ScTaIr2 (P4/mmm) was studied in r2SCAN, where its elastic modulus c11 equals 313 GPa, its elastic modulus c12 equals 165 GPa, its elastic modulus c13 equals 149 GPa, its elastic modulus c33 equals 313 GPa, its elastic modulus c44 equals 95.0 GPa and its elastic modulus c66 equals 75.1 GPa. Fe3Pt13 (Amm2) was studied in r2SCAN, where its elastic modulus c44 equals 43.5 GPa, its elastic modulus c55 equals 92.9 GPa and its elastic modulus c66 equals 45.9 GPa. NbF4 (I4/mmm) was studied in r2SCAN+rVV10, where its elastic modulus c11 equals 328 GPa, its elastic modulus c12 equals 10.0 GPa, its elastic modulus c13 equals 4.3 GPa, its elastic modulus c33 equals 44.7 GPa, its elastic modulus c44 equals 20.1 GPa and its elastic modulus c66 equals 10.8 GPa. ordered TiIn0.8Ga0.2 (P4/mmm) was studied in r2SCAN, where its elastic modulus c11 equals 195 GPa, its elastic modulus c12 equals 51.7 GPa, its elastic modulus c13 equals 65.6 GPa, its elastic modulus c33 equals 156 GPa, its elastic modulus c44 equals 81.1 GPa and its elastic modulus c66 equals 38.5 GPa. Within r2SCAN, Ca2Zn3Al (Cm) is found to have an elastic modulus c44 of 35.3 GPa, an elastic modulus c55 of 31.7 GPa, an elastic modulus c66 of 35.7 GPa, an elastic modulus c15 of -3.7 GPa, an elastic modulus c25 of 12.9 GPa and an elastic modulus c35 of -5.5 GPa. Within r2SCAN+rVV10, CaGa2Bi2 (R-3m) is found to have an elastic modulus c11 of 84.6 GPa, an elastic modulus c12 of 24.7 GPa, an elastic modulus c13 of 27.4 GPa, an elastic modulus c33 of 64.8 GPa, an elastic modulus c44 of 27.0 GPa and an elastic modulus c14 of 12.1 GPa. YCo2GeP (I4mm) was studied in r2SCAN, where its elastic modulus c11 equals 268 GPa, its elastic modulus c12 equals 63.3 GPa, its elastic modulus c13 equals 97.9 GPa, its elastic modulus c33 equals 225 GPa, its elastic modulus c44 equals 100 GPa and its elastic modulus c66 equals 83.8 GPa. C11H10AgN3O3 (P2/c) was studied in r2SCAN+rVV10, where its elastic modulus c44 equals 3.9 GPa, its elastic modulus c55 equals 13.0 GPa, its elastic modulus c66 equals -0.2 GPa, its elastic modulus c15 equals 6.2 GPa, its elastic modulus c25 equals -1.6 GPa and its elastic modulus c35 equals 5.8 GPa. C22H46N6S2 (P-1) was studied in r2SCAN+rVV10, where its elastic modulus c44 equals 7.9 GPa, its elastic modulus c55 equals 4.9 GPa, its elastic modulus c66 equals 8.7 GPa, its elastic modulus c14 equals -2.9 GPa, its elastic modulus c15 equals -4.5 GPa and its elastic modulus c16 equals 9.3 GPa. AgBiPtS3 (P2_12_12_1) was studied in r2SCAN, where its elastic modulus c44 equals 14.9 GPa, its elastic modulus c55 equals 20.5 GPa and its elastic modulus c66 equals 25.7 GPa. zinc tetraphosphide (ZnP4) (P2_1/c) was studied in r2SCAN, where its elastic modulus c44 equals 51.4 GPa, its elastic modulus c55 equals 22.8 GPa, its elastic modulus c66 equals 54.4 GPa, its elastic modulus c15 equals 7.1 GPa, its elastic modulus c25 equals 2.7 GPa and its elastic modulus c35 equals 3.7 GPa. Sr3CuPtO6 (C2/c) was studied in r2SCAN, where its elastic modulus c11 equals 166 GPa, its elastic modulus c12 equals 79.9 GPa, its elastic modulus c13 equals 80.0 GPa, its elastic modulus c22 equals 163 GPa, its elastic modulus c23 equals 58.3 GPa and its elastic modulus c33 equals 207 GPa. paraelectric lithium niobate (R-3c) was studied in r2SCAN, where its elastic modulus c11 equals 294 GPa, its elastic modulus c12 equals 72.7 GPa, its elastic modulus c13 equals 104 GPa, its elastic modulus c33 equals 283 GPa, its elastic modulus c44 equals 113 GPa and its elastic modulus c14 equals -32.9 GPa. Mg2Pd3P2 (C2/m) was studied in r2SCAN, where its elastic modulus c44 equals 29.3 GPa, its elastic modulus c55 equals 42.2 GPa, its elastic modulus c66 equals 39.8 GPa, its elastic modulus c15 equals -3.1 GPa, its elastic modulus c25 equals 4.0 GPa and its elastic modulus c35 equals 33.7 GPa. beta-YF3-type samarium fluoride was studied in r2SCAN, where its elastic modulus c44 equals 52.5 GPa, its elastic modulus c55 equals 64.5 GPa and its elastic modulus c66 equals 55.7 GPa. Within r2SCAN, Mg2CuN (Cmcm) is found to have an elastic modulus c44 of 40.3 GPa, an elastic modulus c55 of 59.8 GPa and an elastic modulus c66 of 40.0 GPa. Sr2CaAl2Sb4 (C2/m) was studied in r2SCAN+rVV10, where its elastic modulus c11 equals 67.0 GPa, its elastic modulus c12 equals 19.9 GPa, its elastic modulus c13 equals 18.1 GPa, its elastic modulus c22 equals 82.3 GPa, its elastic modulus c23 equals 30.3 GPa and its elastic modulus c33 equals 71.1 GPa. TiNb2Cu (P4mm) was studied in r2SCAN, where its elastic modulus c11 equals 212 GPa, its elastic modulus c12 equals 143 GPa, its elastic modulus c13 equals 106 GPa, its elastic modulus c33 equals 218 GPa, its elastic modulus c44 equals 46.1 GPa and its elastic modulus c66 equals 53.6 GPa. C4H8CuF2N2O2 (P21/c) was studied in r2SCAN+rVV10, where its elastic modulus c46 equals -3.6 GPa. Within r2SCAN, Au2P3 (C2/m) is found to have an elastic modulus c46 of 1.6 GPa. Ba6Ni5O15 (R32) was studied in r2SCAN+U, where its elastic modulus c11 equals 173 GPa, its elastic modulus c12 equals 76.4 GPa, its elastic modulus c13 equals 58.0 GPa, its elastic modulus c33 equals 263 GPa, its elastic modulus c44 equals 40.5 GPa and its elastic modulus c14 equals -1.0 GPa. BaCaMgF6 (P-31c) was studied in r2SCAN, where its elastic modulus c11 equals 96.6 GPa, its elastic modulus c12 equals 52.8 GPa, its elastic modulus c13 equals 45.5 GPa, its elastic modulus c33 equals 63.0 GPa, its elastic modulus c44 equals 32.6 GPa and its elastic modulus c15 equals 11.0 GPa. Within r2SCAN, BaLaCu2Si2 (P-3m1) is found to have an elastic modulus c11 of 118 GPa, an elastic modulus c12 of 46.8 GPa, an elastic modulus c13 of 39.5 GPa, an elastic modulus c33 of 113 GPa, an elastic modulus c44 of 33.7 GPa and an elastic modulus c14 of 1.6 GPa. Within r2SCAN, strontium molybdate (SrMoO4) (P2_1/c) is found to have an elastic modulus c46 of -6.9 GPa. Within r2SCAN, Tl2Al2Sb2O7 (P-3m1) is found to have an elastic modulus c11 of 142 GPa, an elastic modulus c12 of 62.1 GPa, an elastic modulus c13 of 22.1 GPa, an elastic modulus c33 of 48.5 GPa, an elastic modulus c44 of 9.8 GPa and an elastic modulus c14 of -1.9 GPa. YMnNiP2 (I-4m2) was studied in r2SCAN, where its elastic modulus c11 equals 238 GPa, its elastic modulus c12 equals 61.4 GPa, its elastic modulus c13 equals 71.0 GPa, its elastic modulus c33 equals 128 GPa, its elastic modulus c44 equals 64.1 GPa and its elastic modulus c66 equals 70.0 GPa. C12H18Cu4I4N4 (P-1) was studied in r2SCAN+rVV10, where its elastic modulus c24 equals -7.9 GPa, its elastic modulus c25 equals 5.3 GPa, its elastic modulus c26 equals -5.9 GPa, its elastic modulus c34 equals -4.1 GPa, its elastic modulus c35 equals 5.6 GPa and its elastic modulus c36 equals -3.2 GPa. Within r2SCAN, SrMg2Pd (Cmcm) is found to have an elastic modulus c44 of 18.8 GPa, an elastic modulus c55 of 20.0 GPa and an elastic modulus c66 of 24.6 GPa. Within r2SCAN+rVV10, K2Ag2SnSe4 (P2/c) is found to have an elastic modulus c11 of 44.2 GPa, an elastic modulus c12 of 20.3 GPa, an elastic modulus c13 of 20.1 GPa, an elastic modulus c22 of 42.4 GPa, an elastic modulus c23 of 25.1 GPa and an elastic modulus c33 of 36.1 GPa. Within r2SCAN+rVV10, TaVTe3 (C2/m) is found to have an elastic modulus c44 of 43.0 GPa, an elastic modulus c55 of 3.3 GPa, an elastic modulus c66 of 16.9 GPa, an elastic modulus c15 of 2.3 GPa, an elastic modulus c25 of 3.1 GPa and an elastic modulus c35 of -3.7 GPa. Within r2SCAN+rVV10, Cs2AgNbSe4 (Fddd) is found to have an elastic modulus c44 of 2.6 GPa, an elastic modulus c55 of 2.7 GPa and an elastic modulus c66 of 13.5 GPa. Within r2SCAN+rVV10, C26H10F2N4Se2 (P-1) is found to have an elastic modulus c44 of 9.5 GPa, an elastic modulus c55 of 6.2 GPa, an elastic modulus c66 of 8.6 GPa, an elastic modulus c14 of -0.3 GPa, an elastic modulus c15 of 0.9 GPa and an elastic modulus c16 of -2.2 GPa.